Calculated properties

r²SCAN ΔSCF on r²SCAN+rVV10 geometries predicts that a surface Hf atom (bonded to 7 O, and to F of the adsorbate; 2.4 Å below the adsorbate-free surface's top heavy atom) beside reacted F2 (split into 2 × F (on Hf)) on hydroxylated (-111) facet of m-HfO2 bearing 2.3 terminal and 2.3 bridging OH groups plus 2.3 adsorbed H2O per nm² (coverage 0.76 × 10¹⁴ cm⁻²) (remark: its lab check passed, but had no case like this; its calibration, in a metal, may not carry over; other products may be lower; less sure for a transition metal in a compound) has a core-level Hf 4f7/2 binding energy (from the vacuum level of the adsorbate-free surface, calibrated to one measured line) of 21.15 eV.